Simulation summary

Within HSEsol, the (110) surface of TiV5 (space group C2/m) (10.9 Å film) is found to have a work function of 3.9 eV.
The (10-10) facet of Ag3LaSb2 (space group P-3m1) (slab thickness = 4.0 Å) was studied in PBEsol+D3, where its work function equals 3.7 eV.
Within HSEsol, the (010) facet of Ag4Al5 (space group P-1) (slab thickness = 8.5 Å) is found to have a work function of 4.2 eV.
Within r2SCAN meta-GGA, the (100) facet of InZr5 (space group Cmmm) (slab thickness = 8.8 Å) is found to have a work function of 3.8 eV.